| Compound | Space group | Method | Result |
|---|---|---|---|
| In₃Tl₂RbBr₆ | C2/m | r²SCAN+rVV10 | mh* along b 0.41 mₑ; c-axis hole effective mass 0.41 mₑ; hole effective mass along a* 12 mₑ |
| La3CoInS7 | P63 | r²SCAN | basal-plane hole effective mass 18 mₑ; c-axis hole effective mass 3.8 mₑ |
| Sr3La2PuN6 | C2/m | r²SCAN | effective mass of holes in a direction inclined at 14° to [10−1] 0.74 mₑ; effective mass of holes in a direction inclined at 14° to [101] 1.5 mₑ; mh* along b 1.8 mₑ |
| C₁₀H₁₂Cl₂N₂ | P2₁/c | r²SCAN+rVV10 | mh* along b 1.4 mₑ; m*h,a 40 mₑ |
| HfInAgTe₃ | P2₁/m | r²SCAN+rVV10 | hole effective mass mh* at 3° from the (001) normal 0.30 mₑ; mh* along b 0.60 mₑ; mh at 3° to [100] 1.3 mₑ |
| Ga₄Te₃ | Pnnm | r²SCAN+rVV10 | mh* along b 0.11 mₑ; c-axis hole effective mass 0.27 mₑ; m*h,a 1.2 mₑ |
| AuK₅O₂Se | P4/mmm | r²SCAN+rVV10 | basal-plane hole effective mass 2.8 mₑ; c-axis hole effective mass 6.8 mₑ |
| C₉H₅N₃S | P-1 | r²SCAN+rVV10 | mh at 4° to [100] 2.1 mₑ; hole effective mass mh* at 20° from the (001) normal 28 mₑ |
| Cs3Y3ZrSe8 | R-3m | r²SCAN+rVV10 | basal-plane hole effective mass 0.50 mₑ; c-axis hole effective mass 10 mₑ |
| BePuO4(OH) | C2/c | r²SCAN | hole mass 6° off the c-axis 2.0 mₑ; mh* along b 3.5 mₑ; hole eff. mass (6° from bc-plane normal) 9.0 mₑ |
| AgGaO2 | Pna21 | r²SCAN | mh* along b 4.4 mₑ; c-axis hole effective mass 6.8 mₑ; m*h,a 10 mₑ |
| Cr₂Sc₂O₇ | C2/m | r²SCAN+U | effective mass of holes in a direction inclined at 9° to [10−1] 6.1 mₑ; mh* along b 14 mₑ; effective mass of holes in a direction inclined at 22° to [101] 17 mₑ |
| UTlK₂Cl₈ | P2/m | r²SCAN+U | effective mass of holes in a direction inclined at 5° to [101] 0.60 mₑ; effective mass of holes in a direction inclined at 7° to [10−1] 6.5 mₑ |
| DyNaSe₂ | R-3m | r²SCAN+rVV10 | basal-plane hole effective mass 0.55 mₑ; c-axis hole effective mass 2.6 mₑ |
| CeLaTl₂S₄ | P2/m | r²SCAN+rVV10 | mh* along b 24 mₑ |
| C₁₈H₂₈N₂O₉ | C2 | r²SCAN+rVV10 | mh* along b 6.0 mₑ; effective mass of holes in a direction inclined at 7° to [10−1] 8.5 mₑ; effective mass of holes in a direction inclined at 25° to [101] 11 mₑ |